Computed values

chlorine solute at the Σ11[1-10](113) symmetrical tilt grain boundary in face-centered cubic copper (most stable interstitial site, one solute atom per 0.85 nm²) was studied in r²SCAN (remark: this method missed its lab check), where its segregation energy from substitutional solution in bulk copper (negative when the solute is bound) equals 0.86 eV. Within ωB97M-V//ωB97X-D3(BJ), gaseous Hf(NH2)3(NMe2) (name: triamido(dimethylamido)hafnium) (remark: not checked against measurements) is found to have an IP_vert of 8.01 eV and an adiabatic ionization potential of 7.21 eV. Within HSE06, an oxygen divacancy in zinc oxide (ZnO) (charge +1, spin 1/2, about C1 symmetry, nucleus: O with 4 Zn at 1.93 to 2.00 Å, 3.8 Å from the atom with the most spin) (remark: this charge is never the stable one) is found to have a ¹⁷O Fermi contact term of -18.1 MHz, an A_dip(¹⁷O) (A∥ = A_iso + 2A_dip) of -3.53 MHz, a ¹⁷O quadrupolar coupling constant CQ of -0.84 MHz, an EFG asymmetry parameter η of 0.26, a net spin within the atom's Voronoi cell of 0.024 electrons and a net s-electron spin within the atom's projector augmented-wave sphere of 0.002 electrons. Within scalar-relativistic r2SCAN, an isolated pair of neutral Mg and Os atoms (lowest electronic state found, relative to the separate atoms) (remark: not checked against measurements) is found to have an interatomic potential at 0.25 Å of 8631.5 eV, an interatomic potential at 0.3 Å of 5492.8 eV, an interatomic potential at 0.35 Å of 3675.7 eV, an interatomic potential at 0.4 Å of 2560.8 eV, an interatomic potential at 0.45 Å of 1831.1 eV and an interatomic potential at 0.5 Å of 1327.5 eV. the elementary step HI(ads) + F(ads) → HF(ads) + I(ads) on Mo(110) was studied in harmonic transition-state theory on optB88-vdW//rev-vdW-DF2 (remark: the same calculation in rev-vdW-DF2 missed its lab check on barriers), where its log10 of the forward rate constant in s⁻¹ at 200 °C, per site at unit coverages equals 12.2, its log10 of the forward rate constant in s⁻¹ at 300 °C, per site at unit coverages equals 12.3, its log10 of the forward rate constant in s⁻¹ at 400 °C, per site at unit coverages equals 12.3 and its log10 of the reverse rate coefficient in s⁻¹ per surface site at 300 °C, for unit coverages of the reacting species equals 5.8. An O atom (in C2H5O; bonded to C, and to 2 Zn of the surface) of reacted Si(OEt)4 (split into C6H15O3Si (on O and Zn) and C2H5O (on Zn)) on pristine am-InGaZnO₄ surface (coverage 0.86 per nm²) was studied in r2SCAN ΔSCF on r2SCAN+rVV10 geometries (remark: its lab check passed, but had no case like this; one small patch, and a learned potential made the glass; other products may be lower), where its O 1s binding energy (referenced to the vacuum level of the adsorbate-free surface, calibrated to one measured line) equals 536.99 eV, its ΔBE(O 1s) vs. the substrate peak equals 0.95 eV, its initial-state O 1s chemical shift referenced to the substrate signal equals 0.13 eV and its core-hole screening contribution to the O 1s BE shift relative to the substrate signal equals 0.82 eV. Within HSE06 + Boltzmann transport with a constant relaxation time, D022 TaPd₃ (space group #139) (r2SCAN structure) (remark: the same calculation in r2SCAN missed its lab check on Hall coefficients for a constant mean free path) is found to have an ordinary Hall coefficient for B ∥ a and ωcτ ≪ 1 at 295 K (RH < 0 for electrons) of 2.57 ×10⁻¹⁰ m³/C, a low-field ordinary Hall coefficient RH at 295 K for B ∥ c of 3.30 ×10⁻¹⁰ m³/C and an orientation-averaged normal Hall coefficient at 295 K (low field, negative for n-type conduction) of 2.81 ×10⁻¹⁰ m³/C. An In atom (bonded to 6 O; 2.55 Å from the defect) at interstitial H (charge -1; as a hydroxyl; nearest metals Ga at 2.4 Å, Ga at 2.5 Å, In at 2.6 Å, Zn at 3.0 Å and In at 3.1 Å) in non-crystalline In–Ga–Zn oxide with [In]:[Ga]:[Zn] = 5:1:3 was studied in r²SCAN (remark: not checked against measurements; a learned potential made the glass; it may ionize in a larger cell; metals trap two of the electrons, and in HSE06 such forms are almost never as stable as charge +1; includes a lasting rearrangement of the glass; without the cell's charged background, about 0.2 eV higher per unit of positive charge; with the core hole its sign may differ), where its ΔEB(In 1s, initial state) with respect to the pristine-film In average equals -0.13 eV and its defect-induced initial-state shift in the In 1s binding energy of the same atom equals -0.06 eV. Within r2SCAN + transition-state theory with a kT/h prefactor, a Si dangling bond (backed by two Si and one O) near the interface of HfO2 on Si(001) (0.4 Å into the Si from interface 1, the upper (001) face of Si against HfO2, total charge 0, reaction: Si-H → bare Si + H on a nearby anion) (remark: one path at one site in one model; the same calculation in HSE06 missed its lab check) is found to have a log10 of the ZPE-corrected forward rate constant in s⁻¹ at 125 °C of -7.9 and a log10 of the ZPE-corrected forward rate constant in s⁻¹ at 400 °C of 0.8. P-4m2 Si₃Ge doped with 1.5×10²¹ cm⁻³ Bi (4.17% of the Si sites) (ordered alloy, periodic array of neutral dopants, site beside 2 Si and 2 Ge, at the undoped r2SCAN lattice, site symmetry mm2, no spin-orbit coupling) was studied in LAK on r2SCAN geometries (remark: the same calculation in HSE06 missed its lab check; another form is close in energy, and other methods may prefer it), where its cc component of the optical mass tensor for undoped host bands rigidly filled to the same electron density equals 0.508 mₑ and its optical effective mass for E ⊥ c (pure host, rigid bands, equal electron count) equals 0.457 mₑ. gaseous AsS2⁺ (singlet, rearranged, cation of: arsenic disulfide) was studied in ωB97X-D3(BJ), where its Hirshfeld charge on As equals 0.65 e and its net charge on each S atom from Hirshfeld population analysis equals 0.17 e. CCHCH(O)CHCC_ads on ruthenium (10-11) was studied in r2SCAN+rVV10//rev-vdW-DF2 (remark: the same calculation in rev-vdW-DF2 missed its lab check), where its formation energy relative to CH₄(g), H₂O(g) and H₂(g) equals 6.12 eV. Within CCSD(T)//PBE0-D3(BJ), the gas-phase reaction Mo(EtCp)(CO)2(NO) + H2 → MoH(CO)2(NO) + EtCpH (remark: not checked against measurements) is found to have a molar enthalpy of reaction, Δ_rH_m, at 298 K of 322.8 kJ/mol. Within PBEsol (partly with r2SCAN force constants) + T-matrix and Boltzmann transport, S substituting for C in 4H-silicon carbide (space group #186) (4H polytype, hexagonal (h) C site, charge +2, no free-carrier scattering, 1e20 defects/cm³) (remark: the same calculation in r2SCAN missed its lab check on dopants that give free carriers; the defect's scattering is probably a little low) is found to have a ⟨τph-def⁻¹⟩ at 2 THz (IFC perturbation only) of 0.041 ns⁻¹, a ⟨τph-def⁻¹⟩ at 3 THz (IFC perturbation only) of 0.23 ns⁻¹, a ⟨τph-def⁻¹⟩ at 4 THz (IFC perturbation only) of 0.85 ns⁻¹, a ⟨τph-def⁻¹⟩ at 6 THz (IFC perturbation only) of 8.3 ns⁻¹, a ⟨τph-def⁻¹⟩ at 8 THz (IFC perturbation only) of 85 ns⁻¹ and a ⟨τph-def⁻¹⟩ at 12 THz (IFC perturbation only) of 44 ns⁻¹. the gas-phase abstraction Ru(EtCp)(dmpd) + CH3 → Ru(cyclo[C(CH2CH2)CHCHCHCH])(dmpd) + CH4 (dmpd: 2,4-dimethylpentadienyl) was studied in transition-state theory with Eckart tunneling on ωB97M-V//ωB97X-D3(BJ) (remark: not checked against measurements), where its log10 per-collision reaction probability (HPL, 100 °C) equals -11.4, its log10 per-collision reaction probability (HPL, 200 °C) equals -10.0, its log10 per-collision reaction probability (HPL, 300 °C) equals -9.1 and its log10 per-collision reaction probability (HPL, 400 °C) equals -8.4. (cyclopentadienyl)tris(dimethylamido)hafnium adsorbed on a full inhibitor layer of trimethoxy(propyl)silane (bound by Si(nPr)(OMe)3 + H* → SiC5H13O2* + CH4O; 2.8 per nm²) on amorphous SiO2 with 4.1 OH per nm² (1.45 nm² cell) was studied in transition-state theory on rev-vdW-DF2//r2SCAN+rVV10 (remark: not checked against measurements; one patch of a glass that a learned potential made; the slab has a lower form; with estimated vibrations), where its 150 °C rate constant for desorption as the intact molecule, as log10(k/s⁻¹) equals 12.8. Within ωB97M-V//ωB97X-D3(BJ), the gas-phase dissociative electron attachment e⁻ + GaMe2(PH3) → GaMe2⁻ + PH3 (remark: not checked against measurements) is found to have a thermodynamic threshold energy at 0 K of -0.77 eV. gaseous OsF⁻ (quintet, anion of: osmium monofluoride) was studied in ωB97X-D3(BJ), where its Hirshfeld charge on Os equals -0.59 e, its Hirshfeld charge on F equals -0.41 e, its Hirshfeld spin population on the Os atom equals 3.81 and its Hirshfeld spin population on the F atom equals 0.19. Within LAK on r2SCAN geometries, an O atom (bonded to 1 Ga and 2 Zn; 2.72 Å from the defect) at an O vacancy holding one H (charge +1; as H on metal; the missing O was bonded to 2 Ga and 2 Zn; nearest metals Ga at 1.7 Å, Zn at 2.5 Å, Zn at 2.7 Å, Zn at 3.4 Å and Ga at 3.6 Å) in amorphous GaZnO_x (Ga/Zn = 1/2) (remark: such values missed their lab check; a learned potential made the glass; includes a lasting rearrangement of the glass) is found to have a C_Q (e²qQ/h) of ¹⁷O of 4.77 MHz. Within r2SCAN+rVV10, Ca/Hf co-doped zinc-blende GaN (8.33% Ca and 8.33% Hf, as fractions of cation sites) (stress-free, one quasi-random Ga40Ca4Hf4N48 cell) is found to have a cell volume normalized per cation site of 24.10 Å^3. NbPtSi (space group #62) (r2SCAN structure, axes b < a < c) was studied in LAK + Boltzmann transport with a constant relaxation time (remark: the same calculation in r2SCAN missed its lab check on Hall coefficients for a constant mean free path), where its ordinary Hall coefficient for B ∥ a and ωcτ ≪ 1 at 295 K (RH < 0 for electrons) equals -2.38 ×10⁻¹⁰ m³/C, its low-field ordinary Hall constant at 295 K for a field applied along the b direction (positive if hole-like) equals -6.02 ×10⁻¹⁰ m³/C, its low-field ordinary Hall coefficient RH at 295 K for B ∥ c equals 1.97 ×10⁻¹⁰ m³/C and its orientation-averaged normal Hall coefficient at 295 K (low field, negative for n-type conduction) equals -2.14 ×10⁻¹⁰ m³/C. Within DD-r2SCAN, Ca substituting for Ga in monoclinic gallium oxide (in its lowest form at each charge) (remark: not checked against measurements) is found to have a ΔV_rel (q = +1, EF = EV) of 13.8 Å^3 and a relaxation volume at charge +1, Fermi level at the bottom of the conduction band of 21.0 Å^3. C on As's site at the perfect screw dislocation in GaAs (space group F-43m) (Burgers vector 1/2⟨110⟩, line along ⟨110⟩, core structure: glide set, reconstructed with a double period, one defect per 16.0 Å of line) was studied in r²SCAN, where its shortest interatomic distance from C in the bulk crystal (charge state -1) equals 2.04 angstrom and its Löwdin atomic charge on C in the bulk (q = -1) equals -0.75 e. The complex formed by the Cr interstitial and Al on a lattice site in silicon (Si) (charge +1, spin 2, about Cs symmetry, nucleus: Si with 3 Si at 2.34 to 2.39 Å, 1 Al at 2.47 Å and 1 Cr at 2.75 Å, 2.75 Å from the atom with the most spin) was studied in PBEsol on HSE06 geometries, where its net spin within the atom's Voronoi cell equals 0.078 electrons.